DFT results

The reaction [C2H3O2]* + MoCl5 → Cl* + [C2H3O2]MoCl4* at a full inhibitor layer of acetic acid (bound by AcOH → C2H3O2* + ½ H2; 6.8 per nm²) on clean cobalt (0001) surface (lateral cell area: 1.47 nm²) was studied in rev-vdW-DF2//r2SCAN+rVV10 (remark: not checked against measurements; an unconfirmed saddle; the adsorbed precursor is ionized, so this holds only at about one per cell), where its Ea from the adsorbed state equals 1.89 eV.

The reaction toluidine → C7H8N* + H* (by N-H scission; toluidine = p-toluidine) on clean ruthenium (0001) surface (at a gas pressure of 10 Pa, in a 1.01 nm² simulation cell) was studied in transition-state theory on r2SCAN+rVV10 (remark: this method missed its lab check on sticking probabilities; assumes that the H is carried off; with estimated vibrations), where its log10 of the net turnover frequency in s⁻¹ at 150 °C, neglecting competing reactions equals 3.9, its log10 of the net turnover frequency in s⁻¹ at 250 °C, neglecting competing reactions equals 4.3, its log10 of the net turnover frequency in s⁻¹ at 350 °C, neglecting competing reactions equals 4.3 and its log10 of the net turnover frequency in s⁻¹ at 450 °C, neglecting competing reactions equals 4.3.